Simulation summary

At the PET-OMAD-S (machine-learned potential) level, a neutral Au-site vacancy in Pd2AuSe3 [P-3m1, no. 164] (36-atom cell, chemical potentials of the pure elements) shows a ΔEf of 0.3 eV. According to DFT-r2SCAN, a neutral Ca vacancy (site 2 of 2) in Ca2IrSi [R3m] (28-atom cell, from the pure elements) has a ΔEf of 2.5 eV. At the r²SCAN+D3(BJ) level, a neutral H interstitial in Cd3Zn3S2Se4 [Pm] (24-atom cell, from the pure elements) shows a ΔEf of 2.3 eV. According to mBEEF, neutral antisite Zr on the Hf sublattice (site 1 of 2) in Al4Hf2ZrC6 [R3m, no. 160] (52-atom cell, chemical potentials of the pure elements) (remark: doubtful: it includes the strain energy of another functional's geometry) has a ΔEf of 0.1 eV.